DFT results

| Formula | Space group | Functional | Density ρ [g/cc] | Energy above the lowest-energy combination of other phases [meV/atom] | E_coh per atom [eV per atom] | experimental value |
|---|---|---|---|---|---|---|
| hexagonal Mg2BN2Br | P-6m2 | DFT-r2SCAN | 2.93 | 96 | 4.60 | Mg2BN2Br (monoclinic): density 3.004 g/cm³ (powder, X-ray density) |